DFT results

Crystal & Space group & Case & Theory & Result \\
\hline
WMoGeSi3 & #123 & iron substituting for tungsten (Fe_W) (next to 2 Ge and 8 Si), 1 of 8 replaced & DFT (r2SCAN) & a 3.231 Å; unit cell dimension c 15.80 Å; ⟨dNN⟩ (dopant site, 10-fold coordination) 2.602 Å; lattice volume change on a per-atom basis -0.402 % \\
MgHg3SeTe3 & #160 & - & DFT (r2SCAN) & a 4.572 Å; unit cell dimension c 44.49 Å; density ρ 6.729 g cm⁻³; average nearest-neighbor distance ⟨dNN⟩ 2.765 Å; shortest interatomic contact 2.675 Å \\